Simulation summary

Calculations on a neutral vacant Po site in LaPo (lanthanum polonide) (#225) (32-atom cell, Po-rich growth conditions) with DFT (r2SCAN) yield an energy of formation of 3.8 eV.